Computed values

compound, space group, case, theory, remark, result
bimolecular gas-phase exchange TiBr4 + SiCl4 → TiBr3Cl + SiBrCl3, -, -, PW6B95-D3(BJ)//ωB97X-D3(BJ), not checked against measurements, enthalpy of the singlet transition state relative to the separated reactants at 298 K 113.1 kJ/mol
"loss of one H atom from adsorbed HCO to the surface, forming CO* and H*, on Si-terminated CoSi2(111)", -, -, harmonic transition-state theory on optB88-vdW//rev-vdW-DF2, the same calculation in rev-vdW-DF2 missed its lab check on barriers, lg(k_fwd/s⁻¹) at 200 °C 4.1; lg(k_fwd/s⁻¹) at 300 °C 5.8; lg(k_fwd/s⁻¹) at 400 °C 7.1; log10 of the reverse reaction rate per site in s⁻¹ at unit coverages and 300 °C -0.5
ion-pair production in the gas phase (e + TaCl4Br → TaCl4⁺ + Br⁻ + e), -, -, r2SCAN-D4//ωB97X-D3(BJ), not checked against measurements, "Eth (thermochemical, 0 K) 6.80 eV"
perovskite SrTiO3, -, "(001) film clamped to the lattice of SrNbO3, space group Ima2, pseudocubic axes a ≤ b", r2SCAN+rVV10, not checked against measurements; omits the quantum motion that keeps real SrTiO3 non-polar, mean polar off-centring of titanium along the a axis 0.147 Å; mean Ti polar displacement along the b axis 0.147 Å; average polar displacement of Ti along c 0.000 Å
c-boron nitride, -, "O_N–V_B center, in its lowest form at each charge", DD-r2SCAN, not checked against measurements, "transition level ε(-1/-2) measured from the VBM 3.26 eV; pressure coefficient of the (-1/-2) transition level relative to the valence band maximum 6 meV/GPa; pressure dependence of the (-1/-2) level depth below EC, d(EC − ET)/dP -2 meV/GPa"
4H-carborundum, -, "O_C–O_C center, in its lowest form at each charge", r2SCAN, not checked against measurements, "relaxation volume at charge +2, Fermi level at the top of the valence band 1.5 Å3; Ω_rel for q = +2 with EF at the conduction-band minimum 2.2 Å3; strain derivative of the defect formation energy, dE_f/dε, for biaxial tension in the (001) plane, q = +2, EF at the VBM -151 meV/%; dE_f/dε for uniaxial stress ∥ [100] (ε > 0 in tension, q = +2, EF = E_VBM, min. over orientations) -232 meV/%; max. dE_f/dε over orientations (uniaxial stress ∥ [100], tensile ε > 0, q = +2, EF = E_VBM) 74 meV/%"
H-terminated Ge(110), -, "reaction SnCl2(g) + H* → SnHCl2* (insertion in a surface bond) at a surface Ge atom, 1.36 nm² cell", r2SCAN+rVV10, not checked against measurements, binding energy before reaction (negative if bound) -0.65 eV; ΔE_rxn from the separated reactants to the product -0.68 eV
clean Si(001)-2×1 with a single As atom at the nearest non-bonded equivalent surface site, -, "reaction GeH4(g) → GeH3* + H* (dissociative adsorption) at the two atoms of one dimer (bare Si and bare Si), 2.36 nm² cell", HSE06-D3(BJ)//r2SCAN+rVV10, r2SCAN+rVV10 missed its lab check on barriers, "ΔE‡ (from the adsorbed state) 0.32 eV; apparent barrier referenced to separated reactants -0.18 eV; Ea,rev 2.35 eV"
Pt(MeCp)Me3 adsorbed on amorphous Si3N4 with 4.3 NH2 and 4.3 NH per nm², -, "coverage 0.86 per nm², intact", rev-vdW-DF2//r2SCAN+rVV10, "not checked against measurements; one small patch, and a learned potential made the glass; the surface is metastable, as it has a lower form", adsorption energy (negative if bound) -0.68 eV
OH-terminated α-cristobalite SiO2(101) bearing 4.9 single Si–OH groups per square nanometer, -, "Cl atom (in CH3Cl2HfO; bonded to Hf; Cl-Hf 2.39 Å) of the adsorbed product of the step O-HfCl3* + MeOH → O-HfCl2(OMe)* + HCl (earlier: HfCl4 binds at O-H and loses Cl as HCl), coverage 0.61 per nm²", HSE06 ΔSCF on r2SCAN+rVV10 geometries, not checked against measurements; the product may have lower forms, Cl 2p3/2 binding energy shift relative to Cl bonded to Hf in gas-phase HfCl4 -1.32 eV
"SiMe2(NMe2)2 adsorbed on Mo(110), with half a layer of O in threefold hollows (2×1)", -, "coverage 0.89 per nm², intact", r2SCAN+rVV10, -, "Q_Bader(adsorbate), net 0.30 e; work function change upon adsorption -1.20 eV"
RuAl, Pm-3m, "cleavage on the (110) plane, cut between atomic planes 2.11 Å apart, with Ru and Al outermost on both sides", r2SCAN, r2SCAN probably overstates the clean faces' magnetism, rigid decohesion energy at an opening of 1.05 Å 2.930 J m⁻²; rigid decohesion energy at an opening of 1.4 Å 3.663 J m⁻²; rigid decohesion energy at an opening of 1.9 Å 4.289 J m⁻²; rigid decohesion energy at an opening of 2.6 Å 4.686 J m⁻²; rigid decohesion energy at an opening of 3.6 Å 4.852 J m⁻²; rigid separation energy in the large-separation limit 4.893 J m⁻²
a-TiO2 (4.1 OH/nm²), -, "reaction O-H* + Ru(EtCp)2 → O-Ru(EtCp)* + EtCpH (Ru(EtCp)2 = bis(ethylcyclopentadienyl)ruthenium) at a full inhibitor layer of ethanol (bound by EtOH + OH* → C2H5O* + H2O; 4.1 per nm²), less one molecule per cell,, 1.46 nm² cell", HSE06-D3(BJ)//r2SCAN+rVV10, not checked against measurements; one patch of a glass that a learned potential made; the separated products may be too high, reaction energy from the separated reactants to the separated products 2.10 eV
Pd5Cu5B2, F-43m, r2SCAN structure, HSE06 + Boltzmann transport with a constant mean free path, not checked against measurements, "orbital MR (B ⊥ I, Bλ = 100 T nm, three-axis average) 4.4 %; orbital MR (B ⊥ I, Bλ = 1000 T nm, three-axis average) 73 %; ordinary (orbital) longitudinal magnetoresistance averaged over three axes at a field–mean-free-path product of 100 T nm 0.98 %; ordinary (orbital) longitudinal magnetoresistance averaged over three axes at a field–mean-free-path product of 1000 T nm 11 %"
reaction Ir(EtCp)(chd)(g) + 9/2 CH3CH(CH3)OH(g) → Ir(s) + 9/2 CH3C(CH3)O(g) + 13/2 C2H4(g), -, "chd: 1,3-cyclohexadiene", optB88-vdW//rev-vdW-DF2, "this method missed its lab check, putting depositions too far uphill", electronic energy of reaction 3.97 eV; Gibbs free energy of reaction at 200 °C and 1 bar partial pressure of each gas -1.60 eV; Gibbs free energy of reaction at 300 °C and 1 bar partial pressure of each gas -2.61 eV; Gibbs free energy of reaction at 400 °C and 1 bar partial pressure of each gas -3.62 eV
amorphous InGaZnO4 (a-InGaZnO4), -, "O atom (neighbours Ga at 1.81 Å (which has 4 O), Ga at 1.86 Å (4 O), In at 2.23 Å (6 O); 2.62 Å from the defect) at an O vacancy (charge +2; the missing O was bonded to 1 In, 1 Ga and 2 Zn; nearest metals Zn at 1.9 Å, Ga at 2.1 Å, Zn at 2.5 Å, In at 3.0 Å and Ga at 3.1 Å), 1 eV broadening, energy scale calibrated to ZnO's measured peak", r2SCAN with a full core hole, not checked against measurements; a learned potential made the glass, "oxygen K-edge photoabsorption cross section at peak 1 of 3 1.16 Mb; O K-edge absorption cross section at the 2nd of 3 peaks 0.73 Mb; O K-edge XAS peak height (absolute cross section, 3rd of 3 peaks) 0.54 Mb"
N on S's site in free-standing monolayer 2H-WS2, -, -, r2SCAN+rVV10, such values missed their lab check, transition level ε(+1/0) measured from the VBM -0.15 eV; transition level ε(+1/0) measured down from the CBM 2.12 eV; position of the +1/0 defect transition level relative to E_vac -6.10 eV; transition level ε(0/-1) measured from the VBM 0.89 eV; transition level ε(0/-1) measured down from the CBM 1.08 eV; position of the 0/-1 defect transition level relative to E_vac -5.06 eV
gas-phase dissociation Te(tBu)F⁻ → Te(tBu) + F⁻, -, -, ωB97M-V//ωB97X-D3(BJ), not checked against measurements, ΔE of dissociation at 0 K 1.29 eV
clean Cu(111) surface, -, "reaction RuO4 → RuO3* + O* at a full inhibitor layer of acetylacetone (enol) (bound by Hacac → C5H7O2* + ½ H2; 2.7 per nm²), 1.48 nm² cell, gas at 10 Pa", transition-state theory on rev-vdW-DF2//r2SCAN+rVV10, "not checked against measurements; the inhibitors move aside, over an unknown barrier; the product can fall back, so it assumes a further step that takes 1 s; with estimated vibrations", "log10 of the net turnover frequency in s⁻¹ at 150 °C, neglecting competing reactions -6.7; log10 of the net turnover frequency in s⁻¹ at 250 °C, neglecting competing reactions -5.3; log10 of the net turnover frequency in s⁻¹ at 350 °C, neglecting competing reactions -4.3"
the gas-phase dissociation Ru(CO)4(PMe3)⁻ → Ru(CO)4⁻ + PMe3, -, -, ωB97M-V//ωB97X-D3(BJ), not checked against measurements; the ion is at best metastable; a dipole-bound anion wouldn't show in this basis, ΔE of dissociation at 0 K 0.11 eV
CoCl2(ads) → CoCl(ads) + Cl(ads) on CoSi(100) with mixed Co/Si termination, -, -, rev-vdW-DF2, this method puts whole depositions too far uphill, ΔrE for separately adsorbed species 0.47 eV
amorphous Ga-Zn mixed oxide with a molar Ga-to-Zn ratio of 2:1, -, "Zn atom (bonded to 4 O; 3.88 Å from the defect) at interstitial H (charge +1; as a hydroxyl; nearest metals Ga at 2.4 Å, Ga at 2.5 Å, Zn at 2.8 Å, Zn at 2.9 Å and Zn at 3.3 Å)", r2SCAN, "such values missed their lab check; a learned potential made the glass; includes a lasting rearrangement of the glass; the sign means little, as η is near 1", ⁶⁷Zn NQCC (C_Q) -28.3 MHz; EFG tensor asymmetry 0.93
pre-reaction complex of the gas-phase reaction Hf(CH3CH2NCH3)4 + SiH3OH → Hf(CH3CH2NCH3)3(OSiH3) + CH3CH2NHCH3, -, "singlet; second reactant: a molecular model of a lone silanol, in its smallest model; surface modeled: silica", ωB97X-D3(BJ), -, molar entropy at 298 K and 1 bar referenced to the isolated reactants -211.4 J/(mol K); d(N–Si) of the additional bond between the reactants 2.00 Å; Mayer bond index of the additional N–Si bond joining the two reactants 0.60; total Hirshfeld charge of the reactant 1 fragment 0.13 e
nickel monosilicide, Pnma, "molybdenum diffusing interstitially, axes b < a < c", r2SCAN, -, Bader atomic charge of molybdenum in the transition-state configuration 0.46 e; Mo magnetic moment at the saddle point 0.0 μB; transition-state relaxation volume 23.3 Å3; shortest Mo-Ni interatomic distance at the saddle point 2.39 Å; shortest Mo-Si interatomic distance at the saddle point 2.39 Å
a free-standing (111) film of 8 cation layers cut from polar orthorhombic (Pca21) ZrO2, -, "polar axis c, with 4 H2O taken up on each face per 46 Å² cell", r2SCAN+rVV10, not checked against measurements, "effective coordination number in cation layer 7, counted from the positively polarized surface 6.6; effective coordination number in cation layer 8, counted from the positively polarized surface 6.7"
LuSi, Cmcm, Si vacancy, r2SCAN + transition-state theory with r2SCAN vibrations, this method missed its lab check on diffusion in compounds; a lower path may exist, base-10 logarithm of the a-axis defect diffusivity in cm²/s at 300 °C -36.9
Si at the coincidence interface of Cu(111) with N-terminated TiN(111), -, "one solute atom per 0.66 nm², matched at 4:3 surface cells, rotated by 30°, TiN strained by -2.4% and -2.4%", r2SCAN, "this method missed its lab check; an idealized interface, with no sites tried inside the TiN", "Rice-Wang strengthening energy per solute atom (positive = strengthening, negative = embrittling), solute remaining on the TiN surface -1.35 eV; change in work of separation per unit area, solute on the TiN fracture surface -0.33 J m⁻²"
hafnium monosilicide, Pnma, N_i, r2SCAN, -, relaxation volume V_rel calculated with a supercell of 192 lattice sites 7.4 Å3; minimum interatomic distance between the defect atom and Si 2.04 Å; Bader charge of the N defect atom -1.84 e
"La,Ta-codoped polar orthorhombic Hf0.5Zr0.5O2 (Pca2₁) with 6.25% La and 6.25% Ta on the cation sites", -, "stress-free, one quasi-random Hf14Zr14La2Ta2O64 cell, single domain, axis 1 the long one and 3 along the polarization as counted from fluorite", r2SCAN, not checked against measurements, elastic constant C11 325 GPa; elastic constant C22 384 GPa; elastic constant C33 370 GPa; elastic constant C23 129 GPa; elastic constant C13 99 GPa; elastic constant C12 129 GPa
the gas-phase dissociative electron attachment e⁻ + Ir(CO)(PF3) → Ir(PF3)⁻ + CO, -, -, CCSD(T)//ωB97X-D3(BJ), "not checked against measurements; includes a large, rough spin-orbit shift; a ground state's spin is unsure", "Eth (thermochemical, 0 K) 0.44 eV"
gas-phase ion-pair formation e⁻ + NEtMe2 → CH3N(CH2)CH2CH3⁺ + H⁻ + e⁻, -, parent molecule: ethyldimethylamine, CCSD(T)//ωB97X-D3(BJ), not checked against measurements, "Eth (thermochemical, 0 K) 8.54 eV"
F-43m 3C-SiC with P impurities filling 6.25% of the Si sites (N_P = 3.0×10²¹ cm⁻³), -, "periodic array of neutral dopants, at the undoped r2SCAN lattice, no spin-orbit coupling", HSE06 on r2SCAN geometries, not checked against measurements, "doping-induced valence band edge shift (aligned at the host cores) -0.098 eV; valence-band-edge spectral weight after doping 98 %; atom-projected weight of P at the valence band edge EV 1.7 %; CBM shift upon doping, with host-core alignment -0.175 eV; conduction-band-edge spectral weight after doping 99 %; P contribution to the conduction band minimum 7.5 %"